DFT results

According to optB88-vdW//r²SCAN+rVV10, the reaction C6H4N3* + H* → benzotriazole at a full inhibitor layer of benzotriazole (bound by benzotriazole + OH* → C6H4N3* + H2O; 2.1 per nm²) on a-SiO2 with an OH site density of 4.1 sites/nm² (1.45 nm² of surface per supercell) (remark: r2SCAN+rVV10 missed its lab check on layers' densities and losses; one patch of a glass that a learned potential made; the slab has a lower form) has a ΔEr (products adsorbed on the surface) of 1.77 eV, a reaction energy ΔE, products fully separated of 2.88 eV and an energy required to desorb the gaseous product of 1.11 eV.